With SevenNet-l3i5 (machine-learned potential), we obtain for BaFe2HfO6 (space group R3) (-1% biaxial strain in the (10-10) plane) an E_strain of 1.533 meV/atom and an average of the two in-plane principal stresses (tension taken as positive) of -1.985 GPa.